Computed values

In experiments on La2O3 (P-3m1), the electron affinity is 1.9 eV. With HISS+SOC, we obtain for a La₂O₃(0001) slab [R3̄c] (d_slab = 7.7 Å) an EA of 0.67 eV.
Calculations on a Cd₄SnSe₅(1 0 0) slab [I4/mmm] (d_slab = 8.1 Å) with HSE06 hybrid DFT (remark: doubtful: this k-mesh is coarse for a metal) yield an EA of 3.91 eV.
With DFT (PBEsol), we obtain for a Ga₃Al₃Sb₂PAs₃(0 1 0) slab [Cm] (d_slab = 6.1 Å) an EA of 4.96 eV.
With r2SCAN meta-GGA, we obtain for a film with its surfaces parallel to the (001) planes of GeO₂ (thickness of about 10 Å, with substitution of the outermost O by S) an EA of 4.93 eV.
With rVV10, we obtain for an isolated sheet of SnGeBi₄Te₈ [P2/m] (2L) an EA of 4.55 eV.
In the lab, CuSbS2 (phase not stated) shows an electron affinity of 3.43 eV (measured ionisation energy minus 300 K indirect gap, XPS and optical absorption). With r2SCAN meta-GGA, we obtain for a CuSbS₂(1 1 0) slab [C2/c] (d_slab = 14.7 Å) an EA of 4.38 eV.
Calculations on a Cd₂SnGeP₄(1 0 0) slab [I4̄] (d_slab = 11.6 Å) with r2SCAN meta-GGA yield an EA of 4.07 eV.
Calculations on a Mg₂Cd₂HgS₅(0 1 0) slab [Cm] (d_slab = 6.1 Å) with HISS yield an EA of 3.44 eV.
Calculations on a film with its surfaces parallel to the (110) planes of Mg₂Sc₂MnS₆ (about 10 Å thick, orientation given in the ordered crystal's axes, with tellurium in place of the outermost sulfur) with HISS yield an EA of 3.87 eV.
Calculations on a SnGeBi₂Se₅(0 1 0) slab [Cm] (d_slab = 5.8 Å) with optB86b-vdW yield an EA of 3.64 eV.
With MGGAC, we obtain for a Cs₂SeF₄Cl₂(1 0 1) slab [I4/m] (d_slab = 17.4 Å) an EA of 3.01 eV.
With r2SCAN meta-GGA, we obtain for the (100) surface of Sr2CuOsO6 [I4/m] (10.7 Å film) an EA of 4.66 eV.
Calculations on an AgAlS₂(0 1 0) slab [Pna2₁] (d_slab = 15.7 Å) with DFT-LDA yield an EA of 4.33 eV.
With r²SCAN+SOC, we obtain for a ScInSe₂(112̄0) slab [R3m] (d_slab = 7.6 Å) an EA of 3.92 eV.
With r2SCAN meta-GGA, we obtain for an In₄GaP₅(1 0 0) slab [I4̄m2] (d_slab = 4.1 Å) an EA of 3.82 eV.
Calculations on an isolated sheet of In₃Ga₃STe₅ [Cm] (2L) with SOGGA (remark: doubtful) yield an EA of 4.01 eV.
Calculations on an InGa₄As₄Sb(0 1 0) slab [Cm] (d_slab = 6.2 Å) with DFT (PBEsol) yield an EA of 4.74 eV.
With r²SCAN+rVV10, we obtain for a TlFeBr₃(0 0 1) slab [Pnma] (d_slab = 22.6 Å) an EA of 3.89 eV.
Calculations on a neutral Te vacancy (site 4 of 4) in a sheet of Ga6Te4SeS (60-atom cell) with HISS (remark: doubtful) yield an EA of 4.22 eV.
Calculations on the (11-20) surface of Ag2ZrCl6 [R-3] (9.9 Å film) with DFT (PBEsol) yield an EA of 4.44 eV.
Calculations on a Cu₂CdGeS₃Te(0 1 0) slab [Cm] (d_slab = 4.0 Å) with DFT (PBEsol) yield an EA of 4.37 eV.
With HISS, we obtain for a KBr₃(112̄0) slab [R3̄m] (d_slab = 10.6 Å) an EA of 3.80 eV.
With HLE17, we obtain for a BeZnTe₂(112̄0) slab [P3m1] (d_slab = 4.1 Å) an EA of 3.56 eV.
With DFT-LDA, we obtain for a Ga₃AlSeTe₅(0 1 0) slab [Cm] (d_slab = 6.2 Å) an EA of 4.12 eV.
Calculations on an isolated sheet of Pt₃TiTeSe₇ [Cm] (2L) with rev-vdW-DF2 (remark: doubtful) yield an EA of 5.46 eV.
With optPBE-vdW, we obtain for an In₅PAsSb₃(0 1 0) slab [Imm2] (d_slab = 6.7 Å) an EA of 4.57 eV.
With MS1, we obtain for a Sr₃Ga₂O₆(1 0 1) slab [I4/mmm] (d_slab = 7.6 Å) an EA of 3.05 eV.
Calculations on a Pb₂SSe(1 1 0) slab [I4₁/amd] (d_slab = 4.2 Å) with HSE06 hybrid DFT yield an EA of 2.91 eV.
With r2SCAN meta-GGA, we obtain for an In₂GaPSb₂(112̄0) slab [P3m1] (d_slab = 8.7 Å) an EA of 3.86 eV.
With optPBE-vdW, we obtain for the (110) surface of HgZnSeTe [Pmn21] (7.7 Å film) an EA of 4.39 eV.
With HISS, we obtain for a K₂NaNbSe₄(1 0 0) slab [I4̄2m] (d_slab = 12.0 Å) an EA of 3.66 eV.
Calculations on the (010) surface of CdZn2Se3 [Cc] (6.1 Å film) with HISS yield an EA of 3.44 eV.